When Zr₇MnCo₁₂ZnInSn₆ (#160) is calculated with r²SCAN, the formation energy is -0.31 eV/atom.
We ran strained cells' levels (r²SCAN, without spin-orbit coupling) on BiSbTe₂Se₂ (#8) (temperature: 600, bands: hse06, carriers: electrons, doping: 19) and found that its deformation potential constant E_1 for electrons is 2.3 eV.